{"formula": "amorphous InGaZnO4 of low density (5.53 g/cm³)", "case": "O atom (neighbours Ga at 1.85 Å (which has 4 O), Ga at 1.89 Å (4 O), Zn at 2.03 Å (4 O); 2.53 Å from the defect) at an O vacancy (charge +2; the missing O was bonded to 1 In, 1 Ga and 1 Zn; nearest metals Zn at 2.4 Å, In at 2.5 Å, Ga at 2.7 Å, Zn at 3.0 Å and In at 3.2 Å), 1 eV broadening, energy scale calibrated to ZnO's measured peak", "xc": "r²SCAN with a full core hole", "remark": "such values missed their lab check; a learned potential made the glass", "E_onset (O K-edge, σ = 0.25 Mb) [eV]": 532.85, "center of gravity of the O K-edge absorption from 528 to 548 eV [eV]": 538.34, "E_peak of the O K-edge absorption (single peak) [eV]": 534.9}